Computed values

the aqueous conversion of [Hf(C2H3O2)2(H2O)4]²⁺ (dodecahedral, singlet, ligand bound by 4 carboxyl O) to [Hf(C2H3O2)(C2H4O2)(OH)(H2O)5]²⁺ (square antiprismatic, singlet, ligand bound by 2 carboxyl O, protonated at carboxyl O), balanced by liquid water; ligand, in any protonation state: acetate by ωB97M-V/SMD//B3LYP-D4 with no outer waters (remark: not checked against measurements) -> standard Gibbs energy change at 25 °C 28.0 kJ/mol
aqueous conversion of [Cd(C2H3O2)(OH)(H2O)3] (octahedral, singlet, ligand bound by 2 carboxyl O) to [Cd(C2H3O2)(OH)(H2O)4] (octahedral, singlet, ligand bound by 1 carboxyl O), balanced by liquid water; ligand, in any protonation state: acetate by ωB97M-V/SMD//B3LYP-D4 with 12 explicit outer waters and a learned potential's vibrations (remark: not checked against measurements; unsure by about 10 kJ/mol) -> standard Gibbs energy change at 25 °C 1.0 kJ/mol
aqueous conversion of [WO2(C3H3O4)2(OH)]⁻ (distorted octahedral, singlet, ligand bound by 3 carboxyl O, protonated at carboxyl O ×2) to [WO(C3H2O4)(C3H3O4)(OH)2]⁻ (octahedral, singlet, ligand bound by 3 carboxyl O, protonated at carboxyl O), balanced by liquid water; ligand, in any protonation state: malonate by r2SCAN-D4/SMD//B3LYP-D4 with no outer waters (remark: not checked against measurements) -> standard Gibbs energy change at 25 °C -8.3 kJ/mol
aqueous conversion of [VO(C2HO4)(C2H2O4)(OH)(H2O)2]⁺ (distorted octahedral, singlet, ligand bound by 2 carboxyl O, protonated at carboxyl O ×3) to [VO(C2HO4)(C2H2O4)(OH)(H2O)]⁺ (octahedral, singlet, ligand bound by 3 carboxyl O, protonated at carboxyl O ×3), balanced by liquid water; ligand, in any protonation state: oxalate by LC-ωPBE-D3(BJ)/SMD//B3LYP-D4 with no outer waters (remark: not checked against measurements) -> standard Gibbs energy change at 25 °C -1.4 kJ/mol